Calculated properties

At the PBEsol on HSE06 geometries level, a pair made of F incorporated on the O sublattice and La incorporated on the Zr sublattice in monoclinic ZrO2 (charge +1, spin 1/2, on the O site with 3 Zr at a mean 2.09 Å, about C1 symmetry, nucleus: Zr with 7 O at 2.02 to 2.37 Å, 2.12 Å from the atom with the most spin) (remark: a lower, rearranged state exists; the isotropic part lacks core polarization) shows an anisotropic component (A∥ − A_iso)/2 of the ⁹¹Zr hyperfine tensor of -1.56 MHz.
According to HISS, Zn on Al's site next to interstitial H in α-Al2O3 in R-3c (net spin 2 μB at charge +2 and 1 μB at charge +1) (remark: it has rearranged away from the named sites; one vibration describes it poorly; from an extrapolated curve; such barriers missed their lab check, and real ones can be far lower) has a Marcus activation energy for hole capture by the defect in charge state +1 of 0.09 eV.
At the r²SCAN+rVV10 level, the band of the O-C stretch of CH3 bonded to O (2 modes per cell) at the reacting site after the step N-H* + Si(nPr)(OMe)3 → N-Si(nPr)(OMe)2* + MeOH on (0001) face of beta-Si3N4 carrying 6.0 NH2 sites and 6.0 NH sites per nm² (slab model with a cell area of 1.5 nm²) (remark: not checked against measurements; the product may have lower forms) shows an IR intensity per cell with the field normal to the surface of 61 km/mol.
At the r²SCAN+rVV10 level, polar orthorhombic (space group No. 29) HfO2 co-substituted with Y (12.5% of cation sites) and Ge (6.25% of cation sites) plus compensating O-site vacancies (3.12% of O sites) (no applied stress, random alloy modelled by one Hf26Y4Ge2O62 SQS, single-domain, axis convention: 1 the longest axis, 3 parallel to P on the fluorite-referenced branch) shows a C33 at fixed internal atomic coordinates of 438 GPa.
At the PBEsol level, diffusion of the interstitial C along the (101)[010] symmetric tilt grain boundary in θ-CuAl2 (remark: not checked against measurements; a lower structure of the clean boundary exists) shows a ΔEm ([010]) of 1.84 eV, a ΔEm ([-101]) of 1.84 eV, an excess migration barrier over bulk for the easiest direction of 1.12 eV and a migration barrier in the easiest direction minus the bulk's, plus the segregation energy of 0.50 eV.
According to RPBE on r²SCAN geometries, Mn incorporated on the W sublattice in W2N in I41/amd, #141 (remark: not checked against measurements; the host's order may not be its lowest) has a solution energy of Mn relative to bulk Mn and bulk W of -0.50 eV.
According to r²SCAN+rVV10, the band of the twist of CH2 bonded to C and N (mixed with the twist of CH2 bonded to two C; rock of CH2 bonded to C and N; the lower in wavenumber of 2 such; one mode per cell) at the reacting site after the step O-H* + SiMe3(NC4H8) → O-SiMe2(NC4H8)* + CH4 on a-SiO2 with 4.1 surface OH sites per nm² (slab model with a cell area of 1.5 nm²) (remark: such values missed their lab check in r2SCAN+rVV10; one small patch, and a learned potential made the glass; the product may have lower forms) has a band position (harmonic approximation) of 1201 1/cm.
At the r²SCAN ΔSCF on r²SCAN+rVV10 geometries level, an N atom (bonded to H and 2 C, and to Rh of the surface) of intact adsorbed HNEtMe on uncovered (111) face of rhodium (at a coverage of 1.01/nm²) (remark: not checked against measurements) shows a core-level N 1s binding-energy shift (relative to N bonded to H and 2 C in gaseous HNEtMe, after adding the adsorbate-free surface's work function) of 0.23 eV, an initial-state part of the N 1s shift (relative to N bonded to H and 2 C in gaseous HNEtMe, after adding the adsorbate-free surface's work function) of 3.28 eV and a final-state (screening) part of the N 1s shift (relative to N bonded to H and 2 C in gaseous HNEtMe, after adding the adsorbate-free surface's work function) of -3.05 eV.
At the harmonic transition-state theory on RPBE//rev-vdW-DF2 level, CH3CH2OH(ads) → CH3CH2O(ads) + H(ads) on Ru(0001) at a C2H5 precoverage of 4.9 nm⁻² (periodic surface cell of 1.02 square nanometres) (remark: the layer has a lower arrangement that the search missed; the layer rearranges into a lower form than its reference; the search may have missed a lower arrangement of the layer; the reactant is unbound in this method, so this means little) shows a log10(kf/s⁻¹) at 200 °C of 8.3, a log10(kf/s⁻¹) at 300 °C of 9.1 and a log10(kf/s⁻¹) at 400 °C of 9.6.
At the DD-PBE0 on HSE06 geometries level, a pair made of Ga incorporated on the Hf sublattice and a vacant O site in ordered Hf0.5Zr0.5O2 in Pc, #7 (polar orthorhombic phase, Hf and Zr in alternate (001) planes, charge -2, spin 1/2, on the O site with 2 Hf and 1 Zr at a mean 2.11 Å, about C1 symmetry, nucleus: Zr with 7 O at 2.04 to 2.25 Å, 3.52 Å from the atom with the most spin) (remark: hardly checked against measurements for such a metal; the orbital term is left out, and may be large; the isotropic part lacks core polarization) shows an anisotropic component (A∥ − A_iso)/2 of the ⁹¹Zr hyperfine tensor of -0.82 MHz.
At the DD-RSH-CAM level, interstitial C in InAl3As4 in P-43m (an ordered alloy) (remark: a lower state may be missing; this method missed its lab check on levels) shows a ZPL (e⁻ capture at q = +1) of 1.30 eV, an E_rel (e⁻ capture at q = +1) of 0.47 eV, a luminescence band maximum for radiative capture of an electron by the defect with charge +1 of 0.83 eV and a photoluminescence linewidth at 300 K for recombination of a conduction-band electron with the defect in charge state +1 of 0.38 eV.
At the r²SCAN level, the 11 non-hydroxyl O atoms (those within 4 Å of the defect) at interstitial H (charge +1; as a hydroxyl; nearest metals In at 2.6 Å, In at 2.7 Å, In at 2.8 Å, In at 2.9 Å and In at 3.1 Å) in amorphous In-Zn-O with In:Zn = 5:1 (remark: not checked against measurements; a learned potential made the glass; without the cell's charged background, about 0.2 eV higher per unit of positive charge) shows an initial-state ⟨EB(defect) − EB(no defect)⟩ for the O 1s level of the same atoms of 0.08 eV.
At the r²SCAN level, Zn-site Li at the 30° S-core Shockley partial in ZnS in F-43m, #216 (Burgers vector 1/6⟨112⟩, line along ⟨110⟩, glide plane (111), core structure: glide set, unreconstructed, one defect per 15.2 Å of line) (remark: not checked against measurements; includes the potential of a charged line, which depends on the cell) shows a (+1/-1) transition level above the bulk valence band maximum for the defect at the dislocation core of 1.28 eV.
According to r²SCAN+rVV10, a surface Ir atom (bonded to 9 Ir, and to N of the adsorbate; 0.1 Å above the adsorbate-free surface's top heavy atom; one of 2 alike) beside the adsorbed product of the step Ti(NMe2)4 → Ti(NMe2)3* + NMe2* on bare Ir(111) (coverage 0.98 per nm²) (remark: the product may have lower forms) has a length of the shortest iridium–iridium bond of 2.63 Å, a max. Ir-Ir bond distance of 2.80 Å and a substrate–adsorbate bond distance d(Ir–N) of 2.22 Å.
According to transition-state theory on HSE06-D3(BJ)//r²SCAN+rVV10 with a ωB97M-V cluster correction, the reaction F* + H* → HF(g) (recombinative desorption) at two bonded surface atoms (Si-F and C-H) on otherwise hydrogen-covered (11-20) face of 4H-SiC (computational cell spanning 1.07 nm^2) (remark: r2SCAN+rVV10 missed its lab check on barriers; the products lie above the transition state) has a log₁₀ k at 1100 °C (barrier crossing, k in s⁻¹) of -0.5, a log₁₀ k at 1350 °C (barrier crossing, k in s⁻¹) of 1.7 and a log₁₀ k at 1600 °C (barrier crossing, k in s⁻¹) of 3.4.
At the PBEsol (partly with r²SCAN force constants) + T-matrix level, a Mo interstitial in Si (electrically neutral) (remark: not checked against measurements; from a small supercell, whose images affect the defect strongly) shows a first (lowest) phonon-scattering resonance frequency, from phase shifts, whether sharp or broad of 6.3 THz.
According to r²SCAN ΔSCF on r²SCAN+rVV10 geometries, a C atom (in C3H9Si; bonded to 3 H and Si; one of 3 alike) of reacted SiMe3Cl (split into C3H9Si (on O) and Cl (on Pt)) on Pt(111) slab with a p(2×2) array of O adatoms in threefold fcc positions (¼ monolayer) (at a coverage of 0.94/nm²) (remark: not checked against measurements; other products may be lower) has a C 1s CLS (reference: C bonded to 3 H and Si in gaseous SiMe3Cl, adsorbate-free surface WF added) of -1.11 eV, an initial-state part of the C 1s shift (relative to C bonded to 3 H and Si in gaseous SiMe3Cl, after adding the adsorbate-free surface's work function) of 0.53 eV and a final-state (screening) part of the C 1s shift (relative to C bonded to 3 H and Si in gaseous SiMe3Cl, after adding the adsorbate-free surface's work function) of -1.64 eV.
According to HSE06 ΔSCF on r²SCAN geometries, a Ga atom (with a share of the trapped electrons; neighbours O at 1.88, 1.88 and 1.97 Å; nearest metal Ga at 2.45 Å; 3.74 Å from the defect) at interstitial H (charge -1; as a hydroxyl; nearest metals Ga at 2.3 Å, Ga at 2.5 Å, Ga at 2.7 Å, Ga at 2.8 Å and Ga at 3.0 Å) in amorphous Ga2O3 (remark: not checked against measurements; a learned potential made the glass; metals trap two of the electrons; includes a lasting rearrangement of the glass; without the cell's charged background, about 0.2 eV higher per unit of positive charge) has a Ga 2p BE shift vs. mean Ga BE of the defect-free film of -0.48 eV.
At the ωB97M-V//ωB97X-D3(BJ) level, the pre-reaction complex of the gas-phase insertion ScBr3 + SiF2 → Sc(SiBrF2)Br2 (spin singlet) (remark: not checked against measurements) shows a ΔH_298 with respect to the isolated reactants of -109.2 kJ mol⁻¹.
According to HSE06 on r²SCAN geometries, a Ga atom (bonded to 5 O; 3.88 Å from the defect) at an O vacancy (charge +2; the missing O was bonded to 4 In; nearest metals In at 2.2 Å, In at 2.4 Å, In at 2.6 Å, In at 2.7 Å and In at 3.5 Å) in amorphous In-Ga-O with In:Ga = 2:1 (remark: such values missed their lab check; a learned potential made the glass) has a C_Q(⁷¹Ga) of 6.4 MHz.
According to LAK on r²SCAN geometries, an O atom (bonded to 2 Ga and 1 Zn at 1.87 to 1.99 Å) (the higher in coupling of 2 such) in amorphous Ga-Zn-O with Ga:Zn = 5:1 (defect-free quenched configuration #7) (remark: such values missed their lab check; a learned potential made the glass) has a C_Q(¹⁷O) of 5.08 MHz.
At the LAK on r²SCAN geometries level, an O atom (bonded to 2 Ga and 1 Zn; 2.77 Å from the defect) at interstitial H (charge +1; as a hydroxyl; nearest metals Zn at 2.3 Å, Ga at 2.4 Å, Ga at 2.9 Å, Zn at 3.0 Å and Ga at 3.1 Å) in amorphous Ga-Zn-O with Ga:Zn = 2:1 (remark: such values missed their lab check; a learned potential made the glass; includes a lasting rearrangement of the glass) shows a C_Q(¹⁷O) of 4.71 MHz.
According to r²SCAN on HSE06 geometries, C on N's site next to Si on Al's site in wurtzite AlN in P63mc (charge +1, spin 1/2, about Cs symmetry, nucleus: Al with 4 N at 1.88 to 1.93 Å, 4.81 Å from the atom with the most spin) has a ²⁷Al quadrupolar coupling constant of 4.36 MHz and a Voronoi spin population of the atom of 0.006 electrons.
At the PBEsol level, the band of the antisymmetric Hf-O stretch of O bonded to three Hf and Si (one mode per cell) at the reacting site after the step O-H* + SiH3(NSi2H6) → O-SiH3* + disilazane on hydroxylated (-111) face of monoclinic-phase HfO2 with singly coordinated OH at 2.3 nm⁻² and bridging OH at 2.3 nm⁻² (slab model with a cell area of 1.3 nm²) (remark: the product may have lower forms) shows a mean length of the bonds involved in the stretch of 2.202 Å.